Simulation summary

rhombohedral Ca2SeS (R3m, #160) was studied in r²SCAN+rVV10, where its calculated VBM–CBM gap equals 2.27 eV.
Within r²SCAN, monoclinic W2O5 (C2/c, #15) is found to have a theoretical density of 9.10 g/cm^3, a formation energy ΔE_cp relative to the most competing phases of 71 meV atom⁻¹, an E_coh per atom of 6.48 eV per atom and a density of states at the Fermi energy of 0.38 per eV per atom.
monoclinic Li3In3SiTe4Se4 (Pc, #7) was studied in r²SCAN+rVV10, where its bulk modulus K equals 26 GPa.
hexagonal TlBi2(21-31) surface (P6/mmm, #191) was studied in r²SCAN+rVV10, where its E_vac − E_F equals 3.88 eV.
orthorhombic SO2F2(010) surface (Fmm2, #42) was studied in r²SCAN+rVV10, where its IP equals 8.88 eV.
orthorhombic HfTa2C3 (Immm, #71) was studied in r²SCAN, where its average formation energy E_f for a vacancy set equals 2.06 eV.
Within r²SCAN, Ti2CO (R-3m) is found to have a mean atomic volume of 10.0 A^3/atom.
triclinic Fe2Cr4O15 (P1, #1) was studied in r²SCAN+U+rVV10, where its theoretical density equals 3.01 g/cm^3 and its formation energy ΔE_cp relative to the most competing phases equals 46 meV atom⁻¹.
rhombohedral RbBa2Ca2H9 (R-3m, #166) was studied in HSE, where its calculated minimum direct band gap equals 4.26 eV.
Li12Sn4H (Pm) (no spin) was studied in r²SCAN, where its theoretical density equals 3.21 g/cm^3, its E_coh per atom equals 2.39 eV per atom and its density of states at the Fermi energy equals 0.287 per eV per atom.
Within r²SCAN, triclinic BiNb5O15 (P-1, #2) is found to have a bulk modulus K of 176 GPa.
orthorhombic Y2HfS5(001) surface (Pnma, #62) was studied in r²SCAN, where its E_surf equals 0.52 J m⁻².